First-principles data

## CuSn2SeS3 (R-3m, rhombohedral), V_S^0 center, calculated in a cell of 28 atoms
r²SCAN results
remark: doubtful: a label or description may not fit the structure that was computed
average nearest-neighbor outward relaxation at the defect site: 0.496 Å

## GeSi15 (Pmm2), neutral Si vacancy (site 7 of 11), 32-atom cell
PBEsol results
average nearest-neighbor outward relaxation at the defect site: -0.189 Å
maximum host-atom displacement Δr_max: 0.241 Å

## Y3Pt12Ga (P4/mmm, tetragonal), V_Pt^0 center (site 1 of 5), calculated in a cell of 32 atoms
r²SCAN results
average nearest-neighbor outward relaxation at the defect site: -0.002 Å
maximum host-atom displacement Δr_max: 0.036 Å

## YZnGa2 (P4/mmm, tetragonal), V_Zn^0 center, calculated in a cell of 32 atoms
r²SCAN results
average nearest-neighbor outward relaxation at the defect site: 0.003 Å
maximum host-atom displacement Δr_max: 0.063 Å

## Mg2ScGe (P4/mmm, tetragonal), V_Sc^0 center, calculated in a cell of 32 atoms
r²SCAN results
average nearest-neighbor outward relaxation at the defect site: -0.125 Å
maximum host-atom displacement Δr_max: 0.280 Å

## FePtPdNi5 (P4/mmm, tetragonal), V_Pt^0 center, calculated in a cell of 32 atoms
r²SCAN results
average nearest-neighbor outward relaxation at the defect site: -0.048 Å
maximum host-atom displacement Δr_max: 0.112 Å

## USAs (P4/nmm, tetragonal), V_S^0 center, calculated in a cell of 24 atoms
PBEsol results
average nearest-neighbor outward relaxation at the defect site: 0.015 Å
maximum host-atom displacement Δr_max: 0.041 Å

## FeNi6Zn (P4/mmm, tetragonal), V_Ni^0 center (next to 2 Fe, 8 Ni and 2 Zn), calculated in a cell of 32 atoms
PBEsol results
average nearest-neighbor outward relaxation at the defect site: -0.023 Å
maximum host-atom displacement Δr_max: 0.072 Å

## CsRbIn2O2 (Cm), neutral In vacancy (site 2 of 2), 36-atom cell
r²SCAN results
average nearest-neighbor outward relaxation at the defect site: 0.231 Å
maximum host-atom displacement Δr_max: 0.291 Å

## Hf4N5 (I4/m, tetragonal), V_Hf^0 center, calculated in a cell of 36 atoms
r²SCAN results
average nearest-neighbor outward relaxation at the defect site: 0.145 Å
maximum host-atom displacement Δr_max: 0.298 Å

## Rb5H3Cl2 (C2/m, monoclinic), V_Cl^0 center, calculated in a cell of 30 atoms
r²SCAN results
average nearest-neighbor outward relaxation at the defect site: 0.048 Å
maximum host-atom displacement Δr_max: 0.054 Å

## PbHgZn2Te4 (Pmm2, orthorhombic), Hg_Pb^0 center, calculated in a cell of 32 atoms
r²SCAN results
average nearest-neighbor outward relaxation at the defect site: -0.225 Å
maximum host-atom displacement Δr_max: 0.238 Å

## Sc3CoIn2 (P4/mmm, tetragonal), V_Co^0 center, calculated in a cell of 24 atoms
r²SCAN results
average nearest-neighbor outward relaxation at the defect site: -0.029 Å
maximum host-atom displacement Δr_max: 0.031 Å

## Sn4SeTe3 (P2/c, monoclinic), Te_Se^0 center, calculated in a cell of 32 atoms
r²SCAN results
average nearest-neighbor outward relaxation at the defect site: 0.097 Å

## Mg2Pb5S7 (C2/m), neutral S-on-Pb antisite (site 2 of 3), 42-atom cell
r²SCAN results
average nearest-neighbor outward relaxation at the defect site: 0.069 Å
maximum host-atom displacement Δr_max: 0.286 Å

## Hf2NiCu3Ga2 (P3m1), neutral Ga vacancy (next to 6 Cu), 32-atom cell
r²SCAN results
average nearest-neighbor outward relaxation at the defect site: -0.090 Å
maximum host-atom displacement Δr_max: 0.106 Å